Computed values

loss of one H atom from adsorbed (CH$_3$)$_3$CN to the Mo(110) surface, leaving CH$_3$C(CH$_2$)(CH$_3$)N* and H*, at a chlorine precoverage of 7.1 atoms per nm², 1.12 nm² cell
functional: harmonic transition-state theory on RPBE//rev-vdW-DF2
remark: the layer rearranges into a higher form than its reference, and a lower one may exist
log10 of the rate constant of the forward reaction in s⁻¹ at 200 °C: 2.4
log10 of the rate constant of the forward reaction in s⁻¹ at 300 °C: 4.2
log10 of the rate constant of the forward reaction in s⁻¹ at 400 °C: 5.4
log10 of the reverse rate constant in s⁻¹ at 300 °C, per site at unit coverages: 9.7

a free-standing (111) film of 5 cation layers cut from rhombohedral (R3) HfO2, indexed on a 5.1 × 5.1 × 5.1 Å cell, with 1 × (OH⁻ added on the positive face and H⁺ added on the negative face) per 44 Å² cell, faces named by its polarization as cut
functional: r²SCAN on r²SCAN+rVV10 geometries
remark: not checked against measurements; the film left that phase as it relaxed, and what it became depends on the search; rough, as the bare film leaves this phase
energy of reaction of the pristine film with H$_2$O, per charge pair formed on its faces (negative if exothermic): -2.320 eV

a-In–Ga–Zn–O with cation ratio In:Ga:Zn = 1:2:1, Ga atom (bonded to 5 O; 2.71 Å from the defect) at an O vacancy holding one H (charge +1; as H on metal; the missing O was bonded to 1 Ga and 3 Zn; nearest metals Zn at 1.7 Å, Zn at 1.9 Å, Zn at 2.1 Å, Ga at 2.7 Å and In at 3.5 Å)
functional: HSE06 on r²SCAN geometries
remark: such values missed their lab check; a learned potential made the glass; the sign means little, as η is near 1
⁷¹Ga quadrupolar coupling constant C_Q: -25.4 MHz

amorphous SiO2 on rutile SnO2(101), O atom (bonded to 3 Sn at 2.05 to 2.06 Å; 5.7 Å into the rutile SnO2 from the interface) in a stack
functional: r²SCAN ΔSCF on HSE06 geometries
remark: atoms' shifts narrowly missed their lab check; one small model of the interface
core-level O 1s binding-energy shift (relative to the mean line inside the rutile SnO2): 0.12 eV

vapor-phase conversion of CuI into Cu(SiH$_2$Cl)ClI via SiH$_2$Cl$_2$ oxidative addition
functional: ωB97X-D3(BJ)
remark: a species has a lower, rearranged form; a species is a high-lying triplet, not what would really form
Si···Cl distance for the cleaved bond in the product: 3.44 Å
BO_Mayer(Si–Cl) of the broken bond in the product: 0.09
new Cu–Si bond length in the product: 2.33 Å
Mayer bond order of the new Cu-Si bond in the product: 0.68
new Cu–Cl bond length in the product: 2.11 Å
Mayer bond order of the new Cu-Cl bond in the product: 0.94

InGaZnO4 (space group P2/m), Zn on Ga's site next to interstitial H, Ga and Zn ordered in rows, charge 0, Cs symmetry, local vibrational mode: the 3rd highest of 3, a bend or wag of H across its bond to O
functional: RPBE at r²SCAN's lattice
mode frequency (harmonic): 811 cm⁻¹

a free-standing (0001) film of 6 cation layers cut from wurtzite (P63mc) AlN, 2×2 cell, with 4 × (NH2⁻ added on the positive face and H⁺ added on the negative face) per 33 Å² cell
functional: PBEsol on r²SCAN+rVV10 geometries
remark: not checked against measurements; unsure, as the film's gap is nearly or fully closed in r2SCAN+rVV10; sensitive to the arrangement of H
vacuum level on the side the polarization points toward minus that on the opposite side: 2.42 eV

Ir monomer at a close-packed step on Cu(100)
functional: transition-state theory on RPBE with r²SCAN+rVV10's prefactor
remark: the same calculation in r2SCAN+rVV10 missed its lab check on barriers; the adatom is metastable, as it's lower once it enters or rearranges the surface
terrace hopping rate per path at 25 °C: 6.1e-07 s⁻¹
terrace hopping rate per path at 100 °C: 0.0035 s⁻¹
terrace hopping rate per path at 250 °C: 66 s⁻¹
terrace hopping rate per path at 400 °C: 16000 s⁻¹